the gas-phase ion-pair formation e⁻ + GaMe(NCO) → Ga(NCO)⁻ + CH3⁺ + e⁻ by PBE0-D3(BJ)//ωB97X-D3(BJ) (remark: not checked against measurements) -> thermochemical threshold at 0 K 10.57 eV
alpha-quartz SiO2 (P3221), interstitial Ag by HSE06 (remark: a lower state may be missing; a charge may not be stable; the carriers may be the host's own; this method missed its lab check) -> max. stable charge state q 2 e
a-InGaZnO4, O atom (neighbours Ga at 1.84 Å (which has 4 O), Ga at 1.93 Å (4 O), Zn at 2.11 Å (5 O), In at 2.39 Å (4 O); 2.43 Å from the defect) at an O vacancy holding one H (charge +1; as H on metal; the missing O was bonded to 3 In and 1 Ga; nearest metals In at 1.9 Å, In at 2.1 Å, Ga at 2.4 Å, In at 2.4 Å and Ga at 3.3 Å) by HSE06 on r2SCAN geometries (remark: such values missed their lab check; a learned potential made the glass; includes a lasting rearrangement of the glass) -> ¹⁷O C_Q -3.42 MHz, quadrupolar asymmetry parameter ηQ 0.39
heavily zinc-doped GaAs (F-43m, 1.4×10²¹ dopant atoms/cm³ on 6.25% of the gallium sites), periodically doped with neutral impurities, r2SCAN cell parameters from before doping, excluding SOC by r²SCAN (remark: not checked against measurements) -> free-hole density normalized to the dopant density (p/N_dop) 1
gaseous AlMe2(PH3), name: dimethyl(phosphine)aluminium by binary-encounter-Bethe (BEB) theory on Hartree-Fock orbitals with an ωB97M-V threshold (remark: not checked against measurements) -> maximum total EI cross section 14.9 Å², incident electron energy at maximum ionization cross section 60 eV
individual Mo adatom on the (100) face of molybdenum by RPBE (remark: the same calculation in r2SCAN+rVV10 missed its lab check on metal adatoms; probably depends on the cell's size) -> Ead, free-atom reference (negative for exothermic adsorption) -5.500 eV
the gas-phase reaction Al(CH3CH(CH2)CH3)2(CH3) → Al(CH3CH(CH2)CH3)(CH3) + CH3CH(CH2)CH3 by optB88-vdW//PBE0-D3(BJ) (remark: not checked against measurements) -> ΔH_298K of reaction 307.2 kJ mol⁻¹
4H-SiC (P63mc) with Sn on 0.781% of the C sites (3.8×10²⁰ cm⁻³), periodic array of neutral dopants, site beside 4 Si (hexagonal), at the undoped r2SCAN lattice, site symmetry 3m, no spin-orbit coupling by TASK on r2SCAN geometries (remark: not checked against measurements; another form is close in energy, and other methods may prefer it) -> zone-folding-corrected conduction-band group velocity relative to the undoped band's, at the Fermi level that one electron per dopant would give 0.94, conduction-band unfolding weight at the nominal Fermi energy for one electron per impurity 76 %, contribution of tin orbitals to the conduction band at the hypothetical Fermi surface for one electron per dopant 2.7 %, site-projected conduction-band weight (replaced atom, before doping, at the level reached with one electron per dopant) 0.2 %
adsorbate-free Ru(0001) surface, ordered monolayer of the thiol C4H10S (R-SH → RS* + ½ H2, R = butyl), 3.97 molecules/nm², 1 per cell by rev-vdW-DF2 (remark: not checked against measurements) -> ΔE_rxn per molecule (vs uncoated surface + gas, negative if favourable) -2.42 eV, area-normalised energy of reaction between the uncoated substrate and the vapour (negative when exothermic) -9.6 eV/nm², Φ_bare 5.36 eV
IrAl (Pm-3m), interstitial H, most stable site, H next to 2 Ir and 4 Al by r²SCAN (remark: the real crystal is probably full of vacancies, unlike this ideal one; rough, from a coarse k-mesh) -> V_rel 4.9 Å³
dissociation step *Rh(CH3)Cl2 → *RhCl2 + *CH3 on the (111) facet of Rh by optB88-vdW//rev-vdW-DF2 (remark: the same calculation in rev-vdW-DF2 missed its lab check) -> barrier height from the adsorbed reactant to the transition state 0.33 eV
decomposition of MoOCl2* into MoCl2* and O* over the Mo/Si-terminated (110) facet of MoSi2 in its tetragonal phase by harmonic transition-state theory on rev-vdW-DF2 (remark: this method missed its lab check on barriers) -> log10 of the rate constant of the forward reaction in s⁻¹ at 200 °C 5.1, log10 of the rate constant of the forward reaction in s⁻¹ at 300 °C 6.6, log10 of the rate constant of the forward reaction in s⁻¹ at 400 °C 7.6, log10 of the reverse rate constant in s⁻¹ at 300 °C, per site at unit coverages 7.5
the reaction Al(CH3)* + H* → Al* + CH4* on W(110) by r2SCAN+rVV10//rev-vdW-DF2 (remark: the same calculation in rev-vdW-DF2 missed its lab check) -> reaction barrier referenced to the separately adsorbed reactants 2.10 eV
hydroxylated monoclinic HfO2(-111), with 2.3 terminal OH and 2.3 bridging OH per nm², band of the skeletal bend at Hf bonded to five O (mixed with the Hf-O stretch of O bonded to C and two Hf; the lower in wavenumber of 2 such; 2 modes per cell) at the reacting site after the step O-H* + Hf(OMe)4 → O-Hf(OMe)3* + MeOH, 1.3 nm² cell by r2SCAN+rVV10 (remark: not checked against measurements; the product may have lower forms; less sure, as it couples to atoms that were held) -> infrared intensity I⊥ (per cell, field perpendicular to the surface plane) 16 km/mol
O vacancy occupied by a single H atom in amorphous In-Ga-Zn-O (In:Ga:Zn = 1:4:1), defect charge +1, H bridging Zn and Ga at 1.62 and 1.68 Å respectively, H to nearest O 2.56 Å by r²SCAN (remark: a learned potential made the glass; this method's wavenumbers just missed their lab check) -> highest harmonic wavenumber of H 1927 cm-1, Bader charge of H -0.44 e
gaseous Te(NMe2), name: (dimethylamido)tellurium by ωB97X-D3(BJ) -> Hirshfeld partial charge on tellurium 0.00 e, Hirshfeld partial charge of the N(CH3)2 ligand 0.00 e, Hirshfeld ρs(Te) 0.69, Hirshfeld ρ_spin(NMe₂) 0.31
MgNiGe (Pnma), (110) surface orientation, [001] transport direction, no grain boundaries, purely diffuse surface scattering by r2SCAN + a Boltzmann size-effect model (remark: not checked against measurements; its bulk resistivity comes from a calculation that missed its lab check) -> resistivity of a 5 nm wide square wire at 295 K 45.4 μΩ-cm, resistivity of a 10 nm wide square wire at 295 K 31.3 μΩ-cm, resistivity of a 20 nm wide square wire at 295 K 24.0 μΩ-cm
wurtzite-type GaN with calcium substituted on 8.33% and tantalum on 4.17% of the cation sites, relaxed lattice parameters and positions (zero stress), one Ga42Ca4Ta2N48 SQS, no configurational averaging by r²SCAN (remark: not checked against measurements) -> a-axis lattice parameter 3.247 Å, unit-cell edge c 5.233 Å
MgAl2O4 spinel (Fd-3m), interstitial As by r²SCAN (remark: the guest may have taken a host atom's site) -> d_min(As–Al), q = -3 2.29 Å
rutile TiO2 (P42/mnm), point defect B_{i} by HSE06 (remark: a lower state may be missing; the host's gap is unsure; this method missed its lab check) -> (2+/3+) charge transition level above the VBM 3.18 eV, (2+/3+) charge transition level below the CBM 0.23 eV
H interstitial in amorphous In-Ga-O (In:Ga = 1:1), average over sites by DD-PBE0 (remark: a learned potential made the glass; not checked against measurements; only 9 of 32 sites gave a value; in r2SCAN it would probably ionise first at some sites; a larger cell would probably lower r2SCAN's barrier at some sites) -> lowest single-hop barrier from metal-bound H to hydroxyl, charge state -1 1.19 eV
O/CoSi2(111) (adatom, Si-terminated surface, preadsorbed SiCl at 5.4 nm⁻²), 1.12 nm² surface supercell by optB88-vdW//rev-vdW-DF2 (remark: the same calculation in rev-vdW-DF2 missed its lab check on clean surfaces) -> formation energy w.r.t. H2O(g) + H2(g) -0.22 eV, adsorption energy penalty vs. the clean surface (positive = weaker binding) 0.02 eV
ZrO2:Ca (Pca2₁, 6.25% cation-site substitution, 3.12% of O sites vacant for charge balance), relaxed lattice parameters and positions (zero stress), one Zr30Ca2O62 SQS, no configurational averaging by r2SCAN+rVV10 (remark: the polar phase is strongly distorted) -> average Z*_Born(Ca) 2.52 e, average Z*_Born(Zr) 5.35 e, average Z*_Born(O) -2.67 e
amorphous Al2O3 with 7.2 OH/nm², bis(cyclopentadienyl)ruthenium adsorbed, 1.11 nm² surface unit cell by transition-state theory on rev-vdW-DF2//r2SCAN+rVV10 (remark: not checked against measurements; one patch of a glass that a learned potential made; the slab has a lower form) -> molecular desorption activation energy from the local Arrhenius slope at 250 °C 0.66 eV, log10 k_des (k_des in s⁻¹) for desorption of the intact molecule at 150 °C 8.5, log10 k_des (k_des in s⁻¹) for desorption of the intact molecule at 250 °C 10.0, log10 k_des (k_des in s⁻¹) for desorption of the intact molecule at 350 °C 11.0, log10 k_des (k_des in s⁻¹) for desorption of the intact molecule at 450 °C 11.7
TiNi2Cu (Pmmn), (010) top surface, in-plane current perpendicular to [100], single crystal, fully diffuse surfaces, setting with a < b by r2SCAN + a Boltzmann size-effect model (remark: not checked against measurements; its bulk resistivity comes from a calculation that missed its lab check) -> electrical resistivity as a 5 nm thin film at 295 K 55.2 μΩ-cm, electrical resistivity as a 10 nm thin film at 295 K 41.3 μΩ-cm, electrical resistivity as a 20 nm thin film at 295 K 34.2 μΩ-cm
Li2MgIn (Fm-3m) by RPBE (remark: not checked against measurements) -> electron-phonon interaction constant lambda 0.415, transport electron-phonon coupling constant λtr 0.388, logarithmic average phonon frequency ω_log 13.4 meV
amorphous mixed oxide of indium, gallium and zinc in the atomic proportions 1:3:6, O atom (neighbours Ga at 1.85 Å (which has 3 O), Ga at 1.85 Å (4 O), Zn at 2.05 Å (4 O); 2.96 Å from the defect) at an O vacancy (charge +1; the missing O was bonded to 2 Ga and 2 Zn; nearest metals Ga at 1.8 Å, Zn at 1.9 Å, Ga at 2.4 Å, Zn at 2.4 Å and Ga at 3.5 Å) by LAK on r2SCAN geometries (remark: not checked against measurements; a learned potential made the glass; this form is never the stable one in HSE06) -> ¹⁷O isotropic hyperfine coupling constant -56.3 MHz, ¹⁷O HFC tensor principal value of least magnitude -44.5 MHz, ¹⁷O hyperfine coupling Ayy (intermediate-magnitude principal value) -44.9 MHz, largest-magnitude principal component of the oxygen-17 hyperfine interaction -79.7 MHz
a shorted capacitor of wurtzite Al0.67Sc0.33N (0001) between Al-ended RhAl(001) electrodes, 8 cation planes thick, ordered alloy with zigzag chains of the rarer cation, CsCl-type RhAl strained to fit the film, abrupt single-domain model, planes counted from the interface that the polarization points away from by r2SCAN+rVV10 (remark: not checked against measurements; the electrode is strained by up to 5.3%) -> plane-resolved DOS at E = EF in cation plane no. 7 0.0046 per eV per cation, plane-resolved DOS at E = EF in cation plane no. 8 0.044 per eV per cation
antipolar Pbca ZrO2 (100) slab in vacuum (6 cation layers), atomic oxygen chemisorbed as peroxide, 1 per side in each 27 Å² surface cell, axes of the 10.1 × 5.3 × 5.1 Å cell by r2SCAN on r2SCAN+rVV10 geometries (remark: not checked against measurements) -> surface energy (mean of both faces, relative to the crystal and free O2 at 0 K) 1.94 J/m2, excess energy over the bulk monoclinic (P21/c) polymorph and free O2 molecules at 0 K 580.2 meV per cation, parent-crystal ΔE vs. bulk monoclinic (P21/c) 39.8 meV per cation, E_ads per O bound as peroxide (vs. bare film + O2, negative if favorable) 0.105 eV, vacuum-level difference ΔE_vac between the two sides (absolute value) 0.00 eV
a-Si3N4 surface bearing 4.3 NH2 groups and 4.3 NH groups per nm², reaction N-H* + AlH3(NMe3) → N-AlH2(NMe3)* + H2 (AlH3(NMe3) = trihydrido(trimethylamine)aluminium), 1.16 nm² surface unit cell by optB88-vdW//r2SCAN+rVV10 (remark: r2SCAN+rVV10 missed its lab check on barriers; its edge-sharing tetrahedra may be unusually reactive; one patch of a glass that a learned potential made; the slab has a lower form) -> Ea from the adsorbed state 1.35 eV, transition-state level, with the zero of energy at the separated reactants 0.20 eV
reaction MoH(NH2)Cp2* → MoHCp2* + NH2* on Mo/N-terminated β-Mo2N(001) by optB88-vdW//rev-vdW-DF2 (remark: the same calculation in rev-vdW-DF2 missed its lab check) -> barrier height from the adsorbed reactant to the transition state 0.56 eV
(2×1) Si(100) with F on every dimer atom, one each, etch step (*Ge)SiF3 → *GeF + SiF2(g) (SiF2 leaving; once the site has reacted with 2 F2; Ge in place of three of the site's Si neighbours), surface unit cell of 1.18 nm² by transition-state theory on r2SCAN+rVV10 (remark: this method missed its lab check on barriers; a higher saddle may lie on the way; the products lie above the transition state; the saddle may be that of another motion) -> log10 of the rate constant for crossing the barrier (in s⁻¹) at 25 °C -34.7, log10 of the rate constant for crossing the barrier (in s⁻¹) at 250 °C -13.5, log10 of the rate constant for crossing the barrier (in s⁻¹) at 600 °C -2.2